First-principles data

We ran LAK on tolbachite (Cl2Cu) and found that its formation enthalpy is -0.93 eV per atom. As measured, it has a formation enthalpy of -220.1 kJ/mol (298 K). When tetragonal EuPd2Si2 (I4/mmm, No. 139) is calculated with PBEsol, the formation enthalpy is -0.91 eV per atom.